Simulation summary

crystal; space group; system; functional; remark; result
Zr6IrSe2; No. 189; 193Ir Mössbauer spectrum; r2SCAN; -; "quadrupole splitting ΔEQ of Ir 4.76 mm/s; principal component of the electric field gradient at the iridium site 30.9 ×10²¹ V/m²; asymmetry parameter η of the Ir EFG tensor 0.00"
MgFe2CoC; No. 123; -; r2SCAN; -; "plasma frequency 2.31 eV; square root of the mean-square Fermi velocity 2.70 ×10⁵ m/s; bulk resistivity × electron mean free path 26.8 ×10⁻¹⁶ Ω m²"
Fm-3m PbTe(100) on Fm-3m CaS(100); -; -; r²SCAN+rVV10 with HSE06 band edges; this method missed its lab check; Ec(PbTe) - Ec(CaS) -2.03 eV
Y3PdGe2; No. 62; -; r2SCAN; -; net magnetization 0.0 Bohr magnetons per atom
HgCd(SCN)4; No. 82; -; r2SCAN; -; "principal component of the electric field gradient at the mercury site 12.7 ×10²¹ V/m²; asymmetry parameter η of the Hg EFG tensor 0.00; magnitude of CQ(Hg) 119 MHz; highest-frequency Hg NQR line 59.4 MHz"
LaPtCuGa2; No. 129; -; r2SCAN; -; "principal component of the electric field gradient at the platinum site -4.14 ×10²¹ V/m²; asymmetry parameter η of the Pt EFG tensor 0.00"
ZrTaAu; P4/nmm; 197Au Mössbauer spectrum; r2SCAN; -; "quadrupole splitting ΔEQ of Au -1.65 mm/s; principal component of the electric field gradient at the gold site -15.6 ×10²¹ V/m²; asymmetry parameter η of the Au EFG tensor 0.00"
LaMn4Al8; No. 139; -; r²SCAN + SOC; -; "MCA constant -0.29 MJ/m³; magnetocrystalline anisotropy (MCA) -0.094 meV per magnetic atom"
SrMgAgAu2; No. 119; -; r2SCAN; -; "principal component of the electric field gradient at the gold site -24.6 ×10²¹ V/m²; asymmetry parameter η of the Au EFG tensor 0.35; magnitude of CQ(Au) 325 MHz; highest-frequency Au NQR line 166 MHz"
Ga2Cr4O9; No. 165; -; r2SCAN; -; "TN 104 K; MFA critical temperature Tc 252 K; θCW -169 K"
C10H8AuCl2N3O3; No. 15; 197Au Mössbauer spectrum; r²SCAN+rVV10; -; "quadrupole splitting ΔEQ of Au -0.67 mm/s; principal component of the electric field gradient at the gold site -5.59 ×10²¹ V/m²; asymmetry parameter η of the Au EFG tensor 0.93"
CuAlSeS; No. 9; -; r2SCAN; -; "powder SHG coefficient 4.20 pm/V; maximum SHG coefficient d for parallel pump and harmonic polarizations 6.94 pm/V; Miller δ 0.025 pm/V"